First-principles data

gillespite (BaFeSi4O10) by HSE06 → calculated smallest valence-to-conduction band separation at the same k-point 4.47 eV
Na2 Ni1 O6 Os1 (P2_1/c, #14) by HSE06 → calculated smallest valence-to-conduction band separation at the same k-point 2.05 eV, calculated E_gap with SO coupling 1.87 eV